{"formula": "Fe2 Ge4 O14 Pb3", "sg": "No. 150", "xc": "PBE+U", "average volume per atom [Å³ per atom]": 13.9}